Formula  Space group  System  Theory  Remark  Result
La5NSe4  I4/m, no. 87  (001) slab  r2SCAN meta-GGA  on (001), N next to La, H to La and N  kinetic barrier to dissociation of surface-bound NH3 with the r2SCAN meta-GGA 0.37 eV; TS energy for NH3 bond scission calculated with the r2SCAN meta-GGA -0.37 eV
antiferrodistortive EuTiO3  -  (100) slab  r2SCAN meta-GGA  on (100), N next to Eu and Ti, H to O  kinetic barrier to dissociation of surface-bound NH3 with the r2SCAN meta-GGA 0.47 eV; TS energy for NH3 bond scission calculated with the r2SCAN meta-GGA -0.59 eV
HfMnSi  Pnma, no. 62  (101) slab  r2SCAN meta-GGA  on (101), N next to Hf and Mn, H to Mn  kinetic barrier to dissociation of surface-bound NH3 with the r2SCAN meta-GGA 0.85 eV; TS energy for NH3 bond scission calculated with the r2SCAN meta-GGA -0.58 eV
La24OTe45I  Cm, no. 8  (001) slab  r2SCAN meta-GGA  on the OTe10I side of (001), N next to La, H to La and O  kinetic barrier to dissociation of surface-bound NH3 with the r2SCAN meta-GGA 0.53 eV; TS energy for NH3 bond scission calculated with the r2SCAN meta-GGA -0.56 eV
Heusler Co2TiSn  Fm-3m  (110) surface  r2SCAN meta-GGA  on (110), nearest to Co  kinetic barrier to dissociation of surface-bound NH3 with the r2SCAN meta-GGA 0.75 eV; TS energy for NH3 bond scission calculated with the r2SCAN meta-GGA -0.37 eV
SmTiO3  Pnma, no. 62  (100) slab  r2SCAN meta-GGA  on (100), N next to Sm and Ti, H to O and Sm  kinetic barrier to dissociation of surface-bound NH3 with the r2SCAN meta-GGA 0.41 eV; TS energy for NH3 bond scission calculated with the r2SCAN meta-GGA -0.51 eV
Co2HfGa  Fm-3m  (110) surface  r2SCAN meta-GGA  on (110), N next to Hf, H to Co and Hf  kinetic barrier to dissociation of surface-bound NH3 with the r2SCAN meta-GGA 0.78 eV; TS energy for NH3 bond scission calculated with the r2SCAN meta-GGA -0.47 eV
YTa3C4  R-3m, no. 166  (01-18) slab  r2SCAN meta-GGA  on (01−18), N next to Y, H to C and Y  kinetic barrier to dissociation of surface-bound NH3 with the r2SCAN meta-GGA 0.74 eV; TS energy for NH3 bond scission calculated with the r2SCAN meta-GGA -0.27 eV
La2HfN3  P-3m1, no. 164  (10-12) slab  r2SCAN meta-GGA  on (10−12), N next to Hf, H to Hf and N  kinetic barrier to dissociation of surface-bound NH3 with the r2SCAN meta-GGA 0.34 eV; TS energy for NH3 bond scission calculated with the r2SCAN meta-GGA -0.41 eV
ThSiO  Cmcm, no. 63  (021) slab  r2SCAN meta-GGA  on (021), N next to Th, H to Si and Th  kinetic barrier to dissociation of surface-bound NH3 with the r2SCAN meta-GGA 0.95 eV; TS energy for NH3 bond scission calculated with the r2SCAN meta-GGA -0.04 eV; r2SCAN final-state (FS) energy of NH3 split into neighbouring adsorbates -0.53 eV
BaCuSi  P213, no. 198  (201) slab  r2SCAN meta-GGA  on (201), nearest to Ba and Si  kinetic barrier to dissociation of surface-bound NH3 with the r2SCAN meta-GGA 0.74 eV; TS energy for NH3 bond scission calculated with the r2SCAN meta-GGA 0 eV; r2SCAN final-state (FS) energy of NH3 split into neighbouring adsorbates -1.14 eV
Sc5GaS4  I4/m  (001) surface  r2SCAN meta-GGA  on (001), N next to Sc, H to Ga and Sc  kinetic barrier to dissociation of surface-bound NH3 with the r2SCAN meta-GGA 1.04 eV; dissociative adsorption barrier of gas-phase NH3 (r2SCAN) 0.09 eV; r2SCAN final-state (FS) energy of NH3 split into neighbouring adsorbates -0.69 eV; TS energy for NH3 bond scission calculated with the r2SCAN meta-GGA 0.09 eV
Li4SrO  P4/nmm, no. 129  (001) slab  r2SCAN meta-GGA  on the SrO side of (001), N next to Sr, H to O and Sr  kinetic barrier to dissociation of surface-bound NH3 with the r2SCAN meta-GGA 0.28 eV; TS energy for NH3 bond scission calculated with the r2SCAN meta-GGA -0.24 eV
NiAs-type TiSb  -  (10-10) slab  r2SCAN meta-GGA  on (10−10), next to Ti  kinetic barrier to dissociation of surface-bound NH3 with the r2SCAN meta-GGA 0.77 eV; TS energy for NH3 bond scission calculated with the r2SCAN meta-GGA -0.46 eV; r2SCAN final-state (FS) energy of NH3 split into neighbouring adsorbates -1.27 eV
Fe3Al3Si2  Pnna, no. 52  (013) slab  r2SCAN meta-GGA  on (013), N next to Al and Fe, H to Fe  kinetic barrier to dissociation of surface-bound NH3 with the r2SCAN meta-GGA 0.51 eV; r2SCAN final-state (FS) energy of NH3 split into neighbouring adsorbates -1.73 eV; TS energy for NH3 bond scission calculated with the r2SCAN meta-GGA -0.55 eV
Ba6SnO2  C2/m, no. 12  (001) slab  r2SCAN meta-GGA  on (001), next to Ba  kinetic barrier to dissociation of surface-bound NH3 with the r2SCAN meta-GGA 0.85 eV; dissociative adsorption barrier of gas-phase NH3 (r2SCAN) 0.29 eV; r2SCAN final-state (FS) energy of NH3 split into neighbouring adsorbates -1.83 eV; TS energy for NH3 bond scission calculated with the r2SCAN meta-GGA 0.29 eV